Computed values

formula; symmetry; case; theory; remark; result
PtPdSi; I-4m2; (100) surface, thickness t = 4.0 Å; DFT (r2SCAN); -; density of states within about 0.2 eV of the Fermi energy 0.398 states/eV per atom
AlRu; -; (110) film, approximately 8 Å thick, with Zr on the outermost Al sites; DFT (LDA); -; density of states within about 0.2 eV of the Fermi energy 0.744 states/eV per atom
Li2AuNiO4; I-4m2; (100) surface, 4.3 Å film; PW91; doubtful; density of states within about 0.2 eV of the Fermi energy 0.360 states/eV per atom
Y2Al2GeSi; Amm2; -; DFT (PBEsol); -; "density of states within about 0.2 eV of the Fermi energy 0.277 states/eV per atom; Hill shear modulus 64.34 GPa; Hill Young's modulus EH 156.4 GPa"
E-phase TiNiSi; -; (100) surface, thickness t = 6.1 Å; DFT (PBEsol); -; density of states within about 0.2 eV of the Fermi energy 0.785 states/eV per atom
ScPdZnAl; F-43m; (110) surface, thickness t = 9.0 Å; DFT (PBEsol); -; density of states within about 0.2 eV of the Fermi energy 0.619 states/eV per atom
C16 Zr2Rh; -; (101) surface, thickness t = 4.2 Å; DFT (r2SCAN); -; density of states within about 0.2 eV of the Fermi energy 1.140 states/eV per atom
HfMoN2; Pnnm; (100) surface, thickness t = 10.1 Å; DFT (LDA); -; density of states within about 0.2 eV of the Fermi energy 0.637 states/eV per atom
MnNiSe2; R3m; -; rev-vdW-DF2; -; "density of states within about 0.2 eV of the Fermi energy 0.522 states/eV per atom; mean Fermi velocity ⟨vF⟩ 3.428 10⁵ m/s; spin polarization near EF 46.25 %; largest atomic spin magnetic moment 3.179 μ_B"
Zr2N; P42/mnm; (001) surface, 6.6 Å film; DFT (PBEsol); -; density of states within about 0.2 eV of the Fermi energy 0.931 states/eV per atom
Ag2Cu2Al; R3m; -; DFT (PBEsol); -; density of states within about 0.2 eV of the Fermi energy 0.297 states/eV per atom
Ru2FeSn; Fm-3m; (110) surface, 6.5 Å film; DFT (PBEsol); -; "density of states within about 0.2 eV of the Fermi energy 1.075 states/eV per atom; spin polarization near EF 11.66 %; largest atomic spin magnetic moment 2.922 μ_B"
bcc W; -; -; PW91; -; "density of states within about 0.2 eV of the Fermi energy 0.457 states/eV per atom; mean Fermi velocity ⟨vF⟩ 8.283 10⁵ m/s"
Zr2NiZnAl2; C2/m; (010) surface, 7.6 Å film; DFT (LDA); -; density of states within about 0.2 eV of the Fermi energy 0.916 states/eV per atom
C49 TiSi2; -; (001) surface, thickness t = 3.5 Å; optB88-vdW; -; density of states within about 0.2 eV of the Fermi energy 0.714 states/eV per atom
HfGe2; Cmcm; -; DFT (PBE); -; density of states within about 0.2 eV of the Fermi energy 0.256 states/eV per atom